Simulation summary

formula  method  remark  static dielectric constant
amorphous Al60Si40 oxynitride with 27% N  r²SCAN  a learned potential made the glass  8.035
Ta–Hf–O glass (24.6 at.% Ta, 4.7 at.% Hf and 70.8 at.% O)  r²SCAN  a learned potential made the glass  19.549
InGeTe glass (atomic ratio In:Ge:Te = 16:12:72)  r²SCAN  a learned potential made the glass  29.867
Si–Al–O–N glass (36.2 at.% Si, 5.9 at.% Al, 11 at.% O and 46.9 at.% N)  r²SCAN  a learned potential made the glass  8.163
GeAsSe glass (atomic ratio Ge:As:Se = 21:18:61)  r²SCAN  a learned potential made the glass  9.087
Si:H glass (64 at.% Si and 36 at.% H, 2.053 g/cm3)  r²SCAN  a learned potential made the glass  11.007
amorphous Sn61Al21Mg18 oxide  r²SCAN  a learned potential made the glass  13.739
GeTeSe glass (atomic ratio Ge:Te:Se = 16:20:64)  r²SCAN  a learned potential made the glass  12.383
B–Si–O–N glass (23.2 at.% B, 16.8 at.% Si, 43.2 at.% O and 16.8 at.% N)  r²SCAN  a learned potential made the glass  4.150
Si–Li–O glass (27.7 at.% Si, 11.3 at.% Li and 61 at.% O)  r²SCAN  a learned potential made the glass  5.475
amorphous Lu40Hf37Al23 oxide  r²SCAN  a learned potential made the glass  14.920
Si–Al–O–N glass (21.9 at.% Si, 18.6 at.% Al, 35.1 at.% O and 24.4 at.% N)  r²SCAN  a learned potential made the glass  7.155
Ta–Si–Hf–O glass (14 at.% Ta, 9.3 at.% Si, 7.8 at.% Hf and 69 at.% O)  r²SCAN  a learned potential made the glass  12.289
Si–Ge–Na–O glass (20.9 at.% Si, 8.6 at.% Ge, 7.8 at.% Na and 62.8 at.% O)  r²SCAN  a learned potential made the glass  5.152
Al–Si–O glass (36.2 at.% Al, 3.1 at.% Si and 60.6 at.% O)  r²SCAN  a learned potential made the glass  8.867
Si–Y–B–O glass (24.6 at.% Si, 5.6 at.% Y, 4.9 at.% B and 64.9 at.% O)  r²SCAN  a learned potential made the glass  5.280
In–Si–Sn–Zn–O glass (25.9 at.% In, 5.8 at.% Si, 3.9 at.% Sn, 3.1 at.% Zn and 61.3 at.% O)  r²SCAN  a learned potential made the glass  13.026
Si–Al–P–O glass (12.9 at.% Si, 12.6 at.% Al, 8.5 at.% P and 66 at.% O)  r²SCAN  a learned potential made the glass  4.509
Zn–Si–Sn–O glass (22.4 at.% Zn, 10.6 at.% Si, 7.8 at.% Sn and 59.2 at.% O)  r²SCAN  a learned potential made the glass  10.501
Si–Al–O–N glass (27.5 at.% Si, 8.7 at.% Al, 55.5 at.% O and 8.3 at.% N)  r²SCAN  a learned potential made the glass  4.979
Si–Zr–B–O–N glass (30.3 at.% Si, 5.9 at.% Zr, 3.2 at.% B, 27.3 at.% O and 33.3 at.% N)  r²SCAN  a learned potential made the glass  8.709
Ti–Zn–O glass (28.6 at.% Ti, 7.1 at.% Zn and 64.3 at.% O)  r²SCAN  a learned potential made the glass  30.102
Al–Lu–Hf–Sc–O glass (18.2 at.% Al, 9.3 at.% Lu, 6.6 at.% Hf, 4.6 at.% Sc and 61.3 at.% O)  r²SCAN  a learned potential made the glass  14.400
Al–Hf–O–N glass (19.6 at.% Al, 18.1 at.% Hf, 55.4 at.% O and 6.8 at.% N)  r²SCAN  a learned potential made the glass  13.958